## SnMnO4 in P21/c
DFT (r2SCAN) results
formation energy from the elements: -1.9 eV per atom